Simulation summary

Task: estimate the r2SCAN+rVV10 result for one H2 molecule in amorphous SiO2 of low density (at one cell's lowest site, centred 3.11 Å from the nearest atom of the undisturbed glass, closest contact H to O 2.87 Å) (remark: not checked against measurements; the glass is a bond-switching model).
Answer: solution energy (relative to the free gas, negative if bound) -0.12 eV and zero-point energy (ZPE) contribution to the energy of solution 0.05 eV